Computed values

Calculations on Cu₂LaScSi₂ (P3̄m1) with DFT-r2SCAN yield a number of electrons in occupied 3d states per Cu atom of 9.7, a DOS-weighted average of E − EF over occupied Cu 3d states of -3.62 eV, a number of electrons in occupied 3p states per Si atom of 3.4 and a DOS-weighted average of E − EF over occupied Si 3p states of -2.72 eV.

Calculations on SbSnV (Fddd) with DFT-r2SCAN yield a number of electrons in occupied 3d states per V atom of 4.1, a DOS-weighted average of E − EF over occupied V 3d states of -1.77 eV, a number of electrons in occupied 5s states per Sn atom of 1.5, a DOS-weighted average of E − EF over occupied Sn 5s states of -7.27 eV, a number of electrons in occupied 5p states per Sn atom of 2.7 and a DOS-weighted average of E − EF over occupied Sn 5p states of -3.35 eV.

With DFT-r2SCAN, we obtain for KCmO₂ (R3̄m) a number of electrons in occupied 2p states per O atom of 4.9 and a VBM-referenced center of mass of the occupied O 2p partial DOS of -2.53 eV.

With DFT-r2SCAN, we obtain for Rh2ZrSn (I4/mmm) a number of electrons in occupied 5p states per Sn atom of 2.8 and a DOS-weighted average of E − EF over occupied Sn 5p states of -4.13 eV.

Calculations on LaNiGa (P21/c) with DFT-r2SCAN yield a number of electrons in occupied 5d states per La atom of 2.2, a DOS-weighted average of E − EF over occupied La 5d states of -2.31 eV, a number of electrons in occupied 4f states per La atom of 0.2, a DOS-weighted average of E − EF over occupied La 4f states of -1.56 eV, a number of electrons in occupied 3d states per Ni atom of 8.8 and a DOS-weighted average of E − EF over occupied Ni 3d states of -2.11 eV.

With DFT-r2SCAN, we obtain for ordered TiFe₂Ge₀.₂₅Si₀.₇₅ (R3̄m) a number of electrons in occupied 3d states per Ti atom of 3.0, a VBM-referenced center of mass of the occupied Ti 3d partial DOS of -2.62 eV, a number of electrons in occupied 3d states per Fe atom of 7.1, a VBM-referenced center of mass of the occupied Fe 3d partial DOS of -1.85 eV, a number of electrons in occupied 4s states per Ge atom of 1.3 and a VBM-referenced center of mass of the occupied Ge 4s partial DOS of -10.24 eV.

Calculations on CuIn₂Sc (I4/mmm) with DFT-r2SCAN yield a number of electrons in occupied 5p states per In atom of 2.3 and a DOS-weighted average of E − EF over occupied In 5p states of -3.23 eV.

With DFT-r2SCAN, we obtain for RhPdPtCu (P4mm) a number of electrons in occupied 4d states per Rh atom of 8.1, a DOS-weighted average of E − EF over occupied Rh 4d states of -2.76 eV, a number of electrons in occupied 4d states per Pd atom of 9.3, a DOS-weighted average of E − EF over occupied Pd 4d states of -2.93 eV, a number of electrons in occupied 5d states per Pt atom of 9.0 and a DOS-weighted average of E − EF over occupied Pt 5d states of -3.48 eV.

Calculations on La₃RhRu (P2₁/c) with DFT-r2SCAN yield a number of electrons in occupied 5d states per La atom of 2.1, a DOS-weighted average of E − EF over occupied La 5d states of -1.86 eV, a number of electrons in occupied 4f states per La atom of 0.2, a DOS-weighted average of E − EF over occupied La 4f states of -1.61 eV, a number of electrons in occupied 4d states per Ru atom of 7.4 and a DOS-weighted average of E − EF over occupied Ru 4d states of -1.84 eV.

Calculations on Hf2TiZnN (P4/mmm) with DFT-r2SCAN yield a number of electrons in occupied 5d states per Hf atom of 3.1, a DOS-weighted average of E − EF over occupied Hf 5d states of -2.46 eV, a number of electrons in occupied 3d states per Ti atom of 2.8, a DOS-weighted average of E − EF over occupied Ti 3d states of -1.97 eV, a number of electrons in occupied 3d states per Zn atom of 9.9 and a DOS-weighted average of E − EF over occupied Zn 3d states of -7.26 eV.

With DFT-r2SCAN, we obtain for Ni₁₂Sn₃Te (P4/mmm) a number of electrons in occupied 5s states per Te atom of 1.7, a DOS-weighted average of E − EF over occupied Te 5s states of -13.69 eV, a number of electrons in occupied 5p states per Te atom of 4.1 and a DOS-weighted average of E − EF over occupied Te 5p states of -6.40 eV.

Calculations on FHfKS₂ (P2₁/m) with DFT-r2SCAN yield a number of electrons in occupied 2p states per F atom of 5.6 and a VBM-referenced center of mass of the occupied F 2p partial DOS of -4.77 eV.